| Compound | Case | Functional | Remark | Result |
|---|---|---|---|---|
| an O vacancy near the interface of SiO2 on GaN(1-100) | 0.7 Å into the amorphous SiO2 from interface 1, at a site bonded to 1 Ga + 1 Si | DFT (r2SCAN) | one site in one model; one charge is only metastable; the same calculation in HSE06 missed its lab check | Et − Ev (+2/+1), GaN -0.25 eV |
| N vacancy near the interface of Si₃N₄ on the polar faces of GaN | depth 1.4 Å in the GaN, Ga-polar (0001) face against Si₃N₄, interface 1 | hybrid DFT (HSE06) | one site in one model; one charge is only metastable; the defect moves or rebonds away from this site; this method missed its lab check | Et − Ev (-1/-3), GaN 3.93 eV |
| V_O–N pair near the Al₂SiO₅/GaN(0001) heterointerface | Al₂SiO₅/GaN interface #1 (Ga-polar, (0001)), 0.8 Å on the amorphous Al₂SiO₅ side | DFT (r2SCAN) | one site in one model; a metastable level in HSE06; the same calculation in HSE06 missed its lab check | Et − Ev (+2/+1), GaN 1.10 eV |
| vacant Ga site near the interface of pseudomorphic Al₀.₅Ga₀.₅N on GaN(0001) | 3.6 Å into GaN from interface 1, Ga-face GaN (0001) / Al₀.₅Ga₀.₅N, 4-fold N coordination | TASK | one site in one model; a metastable level in HSE06; a broken-symmetry spin state; the same calculation in HSE06 missed its lab check | Et − Ev (+1/0), GaN 0.06 eV |
| N vacancy with added 2 H near the interface of pseudomorphic Al0.25Ga0.75N on GaN(0001) | 1.0 Å into the Al0.25Ga0.75N from interface 1, the Ga face, (0001), of GaN against Al0.25Ga0.75N | DFT (r2SCAN) | one site in one model; a metastable level in HSE06; the same calculation in HSE06 missed its lab check | Et − Ev (+3/+2), GaN 1.64 eV |
| near-interface O vacancy complexed with 2 H atoms at Al₂O₃/GaN(0001) | Al₂O₃/GaN interface #1 (Ga-polar, (0001)), 1.1 Å on the amorphous Al₂O₃ side | hybrid DFT (HSE06) | one site in one model; this method missed its lab check | Et − Ev (+2/0), GaN 2.33 eV |
| near-interface H_i at the GaN(0001)/HfO₂ interface | depth 0.1 Å in GaN from interface 2 (N-polar (000-1) GaN/HfO₂), q = +1: bonded to 1 N, q = -1: bonded to 3 Hf | TASK | one site in one model; a metastable level in HSE06; includes a wider rearrangement of the stack; the H stays a proton, with its electrons on the stack's own atoms; not converged with the cell's size; the same calculation in HSE06 missed its lab check | Et − Ev (0/-1), GaN 1.14 eV |